Formula & System & Method & Remark & Base-10 logarithm of the per-site net rate in s⁻¹ at 150 °C, assuming no competing reactions & Base-10 logarithm of the per-site net rate in s⁻¹ at 250 °C, assuming no competing reactions & Base-10 logarithm of the per-site net rate in s⁻¹ at 350 °C, assuming no competing reactions \\
\hline
OH-terminated amorphous HfO$_2$ (6.7 OH nm⁻²) & reaction [C4H9S]* + InMe3 → Me* + [C4H9S]InMe2 (InMe3 = trimethylindium) at a full inhibitor layer of butanethiol (bound by BuSH + OH* → C4H9S* + H2O; 3.3 per nm²), 10 Pa gas pressure, 1.19 nm² cell & transition-state theory on ωB97M-V//r2SCAN+rVV10 & not checked against measurements; from a constrained structure, not a true saddle; one patch of a glass that a learned potential made; the products lie above the transition state; the separated products may be too high; with estimated vibrations & -2.5 & -1.0 & -0.5 \\